First-principles data

| Formula | Symmetry | Functional | Enthalpy of formation [eV per atom] | experiment |
|---|---|---|---|---|
| orthorhombic MgNiSi | Pnma | r2SCAN | -0.43 | - |
| monoclinic PtSBr | C2/m | r2SCAN+rVV10 | -0.33 | - |
| Cd2PdI6 | F222 | PBE | -0.48 | - |
| cubic NaNdTe2 | Fd-3m | PBE | -1.33 | - |
| orthorhombic RbLiFe2O4 | Pma2 | r2SCAN+U | -1.82 | - |
| Li2Mg(CO3)2 | C2 | PBE0 | -1.99 | - |
| CsPCl6 | R-3m | r2SCAN | -1.09 | - |
| NaMnSi2O6 pyroxene | - | PBE | -2.35 | - |
| tetragonal PbAu2Se2 | I4_1/amd | r2SCAN+rVV10 | -0.21 | - |
| hexagonal LiSrCl3 | P6_3/m | r2SCAN+rVV10 | -2.47 | - |
| monoclinic Fr2TlScCl6 | P2_1/c | HSEsol | -2.04 | - |
| monoclinic Be11C4N2 | C2/m | r2SCAN | -0.52 | - |
| triclinic TlInP2Se6 | P-1 | r2SCAN | -0.38 | - |
| tetragonal HgGaAlTe4 | I-4 | r2SCAN+rVV10 | -0.40 | - |
| orthorhombic Sc(SO4)Br | Pnma | r2SCAN+rVV10 | -2.20 | - |
| hexagonal ScPtSn | P-62c | r2SCAN | -1.08 | - |
| orthorhombic YPt2Ga | Cmcm | r2SCAN | -1.13 | - |
| trigonal CaI2 | P-3m1 | vdW-DF-cx | -1.66 | formation enthalpy -535.9 kJ/mol (298 K) |
| Tl3MnFeS4 | Cmm2 | r2SCAN | -0.60 | - |
| rhombohedral Zr2Cu6P5 | R-3m | r2SCAN | -0.58 | - |
| orthorhombic RbLi3BeO3 | Cmmm | r2SCAN | -2.08 | - |
| orthorhombic Ca5IrSi2 | Fmmm | r2SCAN | -0.47 | - |
| tetragonal MnO | I-4m2 | r2SCAN+rVV10 | -1.93 | MnO (Fm-3m): formation enthalpy -97 kcal/mol |
| monoclinic LaH(CN2) | P2_1/m | r2SCAN | -0.89 | - |